Computed values

DFT-r2SCAN predicts that PdAsH [P42/mmc] has a calculated bandgap energy of 0.00 eV.

Measurements on Al2CdS4 (I-4) find a band gap of 4.2 eV (tetragonal, approximate). DFT-HSE06 predicts that defect chalcopyrite Al<sub>2</sub>CdS<sub>4</sub> has a calculated bandgap energy of 4.01 eV.

DD-r2SCANH with spin-orbit coupling gives BeO<sub>4</sub>Rh<sub>2</sub> [Fd-3m] a calculated bandgap energy of 2.90 eV.

DFT-HSE06 gives GeInO<sub>6</sub>Sb [P312] a calculated bandgap energy of 3.63 eV.